Simulation summary

Crystal  Symmetry  Case  Functional  Result
LaCoN3  C2/m  (010) surface, 8.0 Å film  HSE06  electron affinity χ 2.01 eV
Zn4SeS2Te  I-4  -  PBEsol+D3(BJ)+U  hole effective mass (harmonic mean over directions) 0.377 m0